Simulation summary

non-crystalline InGaZnO4, Ga atom (bonded to 4 O; 3.15 Å from the defect) at interstitial H (charge -1; as H on metal; nearest metals Zn at 1.8 Å, In at 2.0 Å, Ga at 2.8 Å, Ga at 3.1 Å and In at 3.2 Å) by r²SCAN (remark: not checked against measurements; a learned potential made the glass; usually not the lowest form at this charge; without the cell's charged background, about 0.2 eV higher per unit of positive charge; with the core hole its sign may differ) → Ga 1s binding energy shift in the initial-state approximation, relative to the Ga mean in the pristine film -0.04 eV, initial-state gallium 1s core-electron binding energy minus that of the same atom without the defect 0.14 eV